First-principles data

With SevenNet-l3i5 (machine-learned potential), we obtain for NiCo6Ge (space group P-6m2) (-1.5% biaxial strain in the (0001) plane) an energy relative to the unstrained cell of 5.531 meV/atom and a mean in-plane stress, positive in tension of -5.346 GPa.
With PET-MAD-S 1.6 (machine-learned potential), we obtain for the hafnium titanium oxide HfTi$_{7}$O$_{16}$ (space group P1) (ε_[001] = -2%, uniaxial) an energy relative to the unstrained cell of 2.278 meV/atom and a uniaxial stress, positive in tension of -3.183 GPa.
Calculations on ZnSiP2 (space group Pna21) (+0.75% uniaxial strain along [100]) with MACE-MPA-0 (machine-learned potential) yield an energy relative to the unstrained cell of 0.369 meV/atom and a uniaxial stress, positive in tension of 0.794 GPa.
Calculations on the sodium indium oxide NaInO$_{2}$ (space group R$\bar{3}$m) (ε_[1$\bar{1}$00] = -2.4%, uniaxial) with SevenNet-l3i5 (machine-learned potential) yield an energy relative to the unstrained cell of 3.938 meV/atom and a uniaxial stress, positive in tension of -4.054 GPa.
Calculations on thoreaulite (SnTa$_{2}$O$_{6}$) (ε_[010] = -1%, uniaxial) with r2SCAN+D3(BJ)-ATM yield an energy relative to the unstrained cell of 0.628 meV/atom and a uniaxial stress, positive in tension of -1.541 GPa.
Calculations on Ba2HfSTe2Se (space group Immm) (+0.8% biaxial strain in the (010) plane) with PBEsol yield an energy relative to the unstrained cell of 1.147 meV/atom and a mean in-plane stress, positive in tension of 0.844 GPa.
Calculations on the tungsten titanium iridium oxide WTiIr$_{2}$O$_{8}$ (space group Cmm2) ((100) in-plane biaxial strain of +0.5%) with PBEsol yield an energy relative to the unstrained cell of 0.826 meV/atom and a mean in-plane stress, positive in tension of 2.769 GPa.
With rev-vdW-DF2, we obtain for As$_{2}$Ga$_{2}$S$_{3}$Te$_{3}$ (space group R3m) ((0001) in-plane biaxial strain of -0.5%) an energy relative to the unstrained cell of 0.403 meV/atom and a mean in-plane stress, positive in tension of -0.562 GPa.
With EAM (force field), we obtain for δ-Al3Ni2 (space group P-3m1) (+1.5% shear strain between [1-100] and [0001]) an energy relative to the unstrained cell of 0.218 meV/atom and a shear stress of 0.292 GPa.
With EAM (force field), we obtain for CuTi4Al5 (space group P4/mmm) (+0.75% shear strain between [001] and [110]) an energy relative to the unstrained cell of 0.092 meV/atom and a shear stress of 0.233 GPa.
Calculations on K2AuCuSe2 (space group C2/m) (-1.5% biaxial strain in the (010) plane) with r2SCAN yield an energy relative to the unstrained cell of 2.867 meV/atom and a mean in-plane stress, positive in tension of -0.951 GPa.
Calculations on Ti$_{3}$Nb$_{2}$ZrGe$_{2}$Si (space group Amm2) ((010) plane strained biaxially by +2.4%, remaining dimensions unchanged) with PET-OMat-S (machine-learned potential) yield an energy relative to the unstrained cell of 18.98 meV/atom and a mean in-plane stress, positive in tension of 7.067 GPa.
Calculations on RuCoSi (space group P4/nmm) (-1.5% biaxial strain in the (001) plane) with SevenNet-l3i5 (machine-learned potential) yield an energy relative to the unstrained cell of 3.515 meV/atom and a mean in-plane stress, positive in tension of -2.979 GPa.
Calculations on Co$_{2}$Rh$_{2}$Y$_{4}$BC (space group I4/mmm) (ε_[001] = -0.5%, uniaxial) with HSE06 (remark: doubtful) yield an energy relative to the unstrained cell of 0.396 meV/atom and a uniaxial stress, positive in tension of -1.467 GPa.
Calculations on intermetallic Sr$_{6}$Pt$_{2}$Au (space group P$\bar{3}$1m) ((0001) in-plane biaxial strain of -1.2%) with PET-MAD-S 1.6 (machine-learned potential) yield an energy relative to the unstrained cell of 1.626 meV/atom and a mean in-plane stress, positive in tension of -0.566 GPa.
With MACE-MPA-0 (machine-learned potential), we obtain for Pd2Pt2Al (space group I4/mmm) (+1% uniaxial strain along [100]) an energy relative to the unstrained cell of 0.613 meV/atom and a uniaxial stress, positive in tension of 1.273 GPa.
Calculations on Zr3GeO8 (space group I-42m) (+1.2% shear strain between [001] and [110]) with rigid-ion Morse (force field) yield an energy relative to the unstrained cell of -0.624 meV/atom and a shear stress of -1.302 GPa.
With rigid-ion Morse (force field), we obtain for rutile SnO2 (space group P42/mnm) (-0.8% uniaxial strain along [110]) an energy relative to the unstrained cell of 0.945 meV/atom and a uniaxial stress, positive in tension of -3.187 GPa.
With MACE-MPA-0 (machine-learned potential), we obtain for alpha-NbO2 (space group I41/a) (+2.4% shear strain between [001] and [110]) an energy relative to the unstrained cell of 1.561 meV/atom and a shear stress of 1.705 GPa.
With AM05, we obtain for the rubidium chloride RbCl$_{2}$ (space group I4/mmm) ((110) in-plane biaxial strain of +3%) an energy relative to the unstrained cell of 4.516 meV/atom and a mean in-plane stress, positive in tension of 0.619 GPa.
Calculations on Ba3Au2Zn2P4 (space group P-3m1) (-3% biaxial strain in the (0001) plane, other dimensions held) with MACE-MPA-0 (machine-learned potential) yield an energy relative to the unstrained cell of 22.73 meV/atom and a mean in-plane stress, positive in tension of -5.388 GPa.
With MACE-MPA-0 (machine-learned potential), we obtain for the niobium tantalum carbide NbTa$_{3}$C$_{2}$ (space group C2/m) ((001) in-plane biaxial strain of -1.5%) an energy relative to the unstrained cell of 10.75 meV/atom and a mean in-plane stress, positive in tension of -8.507 GPa.
Calculations on C$_{6}$H$_{8}$Al$_{2}$O$_{4}$ (space group P$\bar{1}$) (ε = +2% along [001], all other strain components zero) with PET-OMat-S+D3(BJ) (machine-learned potential) yield an energy relative to the unstrained cell of 0.599 meV/atom and a uniaxial stress, positive in tension of 0.964 GPa.
Calculations on intermetallic Pd$_{4}$Cu$_{3}$Sn$_{2}$ (space group C2/m) ((100) in-plane biaxial strain of +2%) with PBEsol (remark: doubtful) yield an energy relative to the unstrained cell of 8.264 meV/atom.
With PBEsol, we obtain for SrRhNiBiSb (space group P4/nmm) (+2.25% shear strain between [100] and [001]) (remark: doubtful) an energy relative to the unstrained cell of 0.969 meV/atom.
With r2SCAN, we obtain for the calcium lanthanum rhodium oxide CaLa$_{2}$RhO$_{6}$ (space group R$\bar{3}$) ((0001) in-plane biaxial strain of -2.25%) (remark: doubtful) an energy relative to the unstrained cell of 11.10 meV/atom.
Calculations on ε-In$_{2}$S$_{3}$ (ε_[11$\bar{2}$0] = -0.5%, uniaxial) with PET-OMAD-S (machine-learned potential) yield an energy relative to the unstrained cell of 0.123 meV/atom and a uniaxial stress, positive in tension of -0.367 GPa.
With CHGNet 0.3.0 (machine-learned potential), we obtain for cubic perovskite NbSrO$_{3}$ (space group Pm$\bar{3}$m) ((111) in-plane biaxial strain of +1.6%) an energy relative to the unstrained cell of 3.293 meV/atom and a mean in-plane stress, positive in tension of 2.421 GPa.
Calculations on Cs2Sr2PAs (space group P4mm) (-2.25% biaxial strain in the (001) plane) with rMS-RPBEl yield an energy relative to the unstrained cell of 4.515 meV/atom and a mean in-plane stress, positive in tension of -0.746 GPa.
With PET-OMat-S (machine-learned potential), we obtain for pyrite-type IrO$_{2}$ ((001) in-plane biaxial strain of -3%) an energy relative to the unstrained cell of 25.42 meV/atom and a mean in-plane stress, positive in tension of -13.92 GPa.
Calculations on a sheet of NbSe2Cl2 (-2% uniaxial strain in its plane, at right angles to a shortest lattice vector) with r2SCAN yield an energy relative to the unstrained cell of 2.759 meV/atom and a uniaxial stress, positive in tension of -1.126 N/m.
Calculations on intermetallic Mo$_{3}$Pt$_{5}$ (space group Pmm2) (ε_[100] = +1.2%, uniaxial) with PET-OMat-S (machine-learned potential) yield an energy relative to the unstrained cell of 1.258 meV/atom and a uniaxial stress, positive in tension of 2.165 GPa.